Q: What does r²SCAN+SOC give for ZnGaSnBi2Sb (Imm2)?
A: The mixing enthalpy with respect to Imm2 ZnGaSnSb$_3$ and Imm2 ZnGaSnBi$_3$ is -1.319 meV atom⁻¹.